When one additional O atom incorporated in an amorphous W50Si20N30 matrix (in one simulation cell, at the highest saddle point of the most favorable long-range diffusion path, 1.90, 2.00 and 2.08 Å from neighboring W atoms) is calculated with r2SCAN meta-GGA (remark: a learned potential made the glass), the Bader charge of O is -1.18 e, the rough partial volume of O is 11.3 Å³ and the largest displacement of a host atom (one of Si) is 0.95 Å.